## rhombohedral Al₄Ga₃Sb₇ (R3m)
r²SCAN results
lowest optical phonon at the zone centre (negative if imaginary): 28.39 cm⁻¹
mean lattice thermal conductivity at 300 K: 34.25 W/(m K)
lattice thermal conductivity across the c axis at 300 K: 38.20 W/(m K)
lattice thermal conductivity along the c axis at 300 K: 26.33 W/(m K)
mean lattice thermal conductivity at 300 K with a single isotope of each element: 35.02 W/(m K)

## tetragonal RhZr₂Mg (P4mm), pressurized to 1.5 GPa
PBEsol results
lowest optical phonon at the zone centre (negative if imaginary): 130.5 cm⁻¹

## orthorhombic Cu₂MgSiSe₄ (Pmn2₁), +1.2% uniaxial deformation along [010]
r²SCAN results
lowest optical phonon at the zone centre (negative if imaginary): 45.16 cm⁻¹
mean electronic relative permittivity: 7.042
long-wavelength refractive index (mean over directions): 2.654

## tetragonal PdMn₂Sc₃ (P4/mmm)
r²SCAN results
lowest optical phonon at the zone centre (negative if imaginary): 92.00 cm⁻¹